Calculated properties

AM05 gives titanium palladium germanide (TiPdGe) (space group P-62m) a density of states within about 0.2 eV of the Fermi level of 0.479 states/eV per atom.